Simulation summary

interstitial H near the interface of SiO2 on Si0.75Ge0.25(001) strained to Si, 5.4 Å into the amorphous SiO2 from interface 1, bonded to 1 O at charge +1, bonded to 1 Si at charge -1 by DFT-HSE06 (remark: one site in one model; a metastable level; its depth differs with its charge; this method missed its lab check) → energy of the 0/-1 transition level relative to the valence-band edge of Si0.75Ge0.25 0.22 eV, distance below the Si0.75Ge0.25 CBM of the Fermi level at which charge states 0 and -1 have equal formation energy 0.69 eV, 0/-1 CTL referenced to the VBM of amorphous SiO2 4.29 eV, energy from the 0/-1 transition level up to the amorphous SiO2 CBM 3.19 eV